the bond scission of adsorbed CH2CHCHCH2O that gives CH2CHCHCH2* and O* on iridium (211) was studied in harmonic transition-state theory on r2SCAN+rVV10//rev-vdW-DF2 (remark: the same calculation in rev-vdW-DF2 missed its lab check on barriers), where its log10 of the forward rate constant in s⁻¹ (200 °C) equals 0.6, its log10 of the forward rate constant in s⁻¹ (300 °C) equals 3.0, its log10 of the forward rate constant in s⁻¹ (400 °C) equals 4.6 and its log10 of the backward rate constant in s⁻¹ (300 °C, per site at unit coverages) equals -5.4.
Within transition-state theory with Eckart tunneling on PBE0-D3(BJ)//ωB97X-D3(BJ), the gas-phase reaction HfI4 + Si(OCH3)(OSiH3)3 → Hf(OSi(OSiH3)3)I3 + CH3I (second reactant: a molecular model of a methoxy group; surface modeled: silica) (remark: not checked against measurements; another of the model's groups binds in the highest saddle, which may lie too low) is found to have a log10 of the rate constant in cm³ molecule⁻¹ s⁻¹ (100 °C, high-pressure limit) of -34.4, a log10 of the rate constant in cm³ molecule⁻¹ s⁻¹ (200 °C, high-pressure limit) of -30.7, a log10 of the rate constant in cm³ molecule⁻¹ s⁻¹ (300 °C, high-pressure limit) of -28.3 and a log10 of the rate constant in cm³ molecule⁻¹ s⁻¹ (400 °C, high-pressure limit) of -26.4.
the gas-phase dissociative electron attachment e⁻ + OsO4 → OsO3⁻ + O was studied in CCSD(T)//ωB97X-D3(BJ) (remark: not checked against measurements; a large triples correction), where its thermochemical threshold energy at 0 K equals 2.12 eV.
cobalt disilicide [Fm-3m] (cubic fluorite phase, [111] tensile loading, zero lateral and shear stresses) was studied in RPBE (remark: the same calculation in r2SCAN missed its lab check; in r2SCAN an instability sets in before the peak), where its ideal tensile strength (first peak of the true stress) equals 31.0 GPa.
Within r2SCAN + T-matrix and Boltzmann transport, a La substitutional on Si (La_Si) in 3C-silicon carbide [F-43m] (charge state -1, free-carrier scattering neglected) (remark: this method missed its lab check on dopants that give free carriers; the defect's scattering is probably a little low; may not be converged in the phonon mesh) is found to have a threshold defect concentration (lowering the lattice thermal conductivity at 300 K by 10%) of 2.1e+18 cm⁻³ and a threshold defect concentration (lowering the lattice thermal conductivity at 300 K by 50%) of 3.9e+19 cm⁻³.
Within r²SCAN, polar orthorhombic (Pca21) Hf0.5Zr0.5O2 with Gd on 6.25% of the cation sites and compensating vacancies on 1.56% of the O sites ((111) film at +2% biaxial strain, one quasi-random Hf15Zr15Gd2O63 cell, uniform polarization reversal with oxygen crossing the cation planes, through Pbcm) (remark: the same calculation in r2SCAN+rVV10 missed its lab check; real films switch at far lower fields) is found to have an intrinsic coercive field from the path's steepest slope (forward) of 18.7 MV/cm and an intrinsic coercive field from the path's steepest slope (backward) of 17.5 MV/cm.
The reaction Hf(NMe2)4 → Hf(NMe2)3* + NMe2* (Hf(NMe2)4 = tetrakis(dimethylamido)hafnium) at a full inhibitor layer of hexafluoroacetylacetone (enol) (bound by Hhfac → C5HO2F6* + ½ H2; 2.5 per nm²) on bare Ru(0001) (1.57 nm² cell) was studied in rev-vdW-DF2//r2SCAN+rVV10 (remark: not checked against measurements; an unconfirmed saddle; the inhibitors move aside, over an unknown barrier), where its transition-state energy (relative to the separated reactants) equals 1.47 eV, its activation barrier (from the adsorbed state) equals 2.19 eV and its shift of the transition-state energy by the inhibitor (inhibited less uninhibited surface, each at its best site) equals 4.03 eV.
the ScBr2 + HBr abstraction channel of the gas-phase H + ScBr3 reaction was studied in transition-state theory with Eckart tunneling on ωB97M-V//ωB97X-D3(BJ) (remark: not checked against measurements; in ωB97M-V at 300 °C it's limited by the products' separation, so only an upper bound; overstated, as the saddle lies below the reactants), where its log10 of the reaction probability per collision (100 °C, high-pressure limit) equals -5.4, its log10 of the reaction probability per collision (200 °C, high-pressure limit) equals -4.0, its log10 of the reaction probability per collision (300 °C, high-pressure limit) equals -3.2 and its log10 of the reaction probability per collision (400 °C, high-pressure limit) equals -2.6.
Within PBEsol ΔSCF on r2SCAN+rVV10 geometries, a C atom (bonded to H and 2 C, and to Ru of the surface; one of 4 alike) of intact adsorbed aniline on bare RuAl(110) (coverage 1.00 per nm²) (remark: not checked against measurements) is found to have a core-level C 1s binding-energy shift (relative to C bonded to H and 2 C in gaseous aniline, 1.39 and 1.39 Å from its heavy neighbours, after adding the adsorbate-free surface's work function) of -0.97 eV.
Within r2SCAN-D4//ωB97X-D3(BJ), gaseous Bi(vinyl) (name: vinylbismuth) (remark: the singlet is spin-contaminated, so the true gap is probably about twice this) is found to have an electronic energy of the singlet relative to the triplet of 0.29 eV.
the Σ65 (11 3 0)[001] symmetric tilt grain boundary in bcc Ta was studied in PBEsol (remark: the same calculation in r2SCAN missed its lab check), where its grain boundary energy equals 1.532 J/m².
ruthenium monosilicide [Pm-3m] (under uniaxial tension along [111], all other stress components relaxed) was studied in RPBE (remark: past the first instability in r2SCAN), where its true tensile stress (at 40% tensile strain) equals 18.3 GPa, its true tensile stress (at 42.5% tensile strain) equals 18.1 GPa and its true tensile stress (at 45% tensile strain) equals 17.7 GPa.